Computed values

Ag₂SnBiTe₄ (P2/m) | OFR2 | electronic DOS in a window of about ±0.4 eV centered on the Fermi energy: 0.318 states/eV per atom
Y₃IrPtAgIn₃ (P3) | PBEsol | electronic DOS in a window of about ±0.4 eV centered on the Fermi energy: 0.561 states/eV per atom